Simulation summary

Within SevenNet-l3i5 (machine-learned potential), TaNb2Mo3 (Cmm2) (remark: without LO-TO splitting) is found to have a highest zone-center phonon of 228 cm-1.

A (0 1 0)-oriented surface of NiCu2Al2 (Cm) (3.5 Å film) was studied in WC (remark: doubtful), where its density of states within about 0.2 eV of the Fermi level equals 0.359 states/eV per atom.

Cr4Cu2CN (Pmm2) was studied in DFT-PBEsol (remark: doubtful), where its largest spin moment on one atom equals 0.681 μB.

Within DFT-r2SCAN, Se substituting for Bi in Bi4Ge3O12 (I-43d) (1 in 8) is found to have a substitution energy of 5.10 eV.